Au7Zn (#10), +1.5% uniaxial deformation along [010] by DFT-PBEsol => longest Zn bond length in the first coordination shell 2.964 Å, mean strain normal to the load axis -0.624 %
CdZn2O3 (#44), (100)-plane biaxial strain: -0.75% by DFT-PBE => longest Zn bond length in the first coordination shell 2.014 Å, ε_zz (z normal to the (100) plane) 0.767 %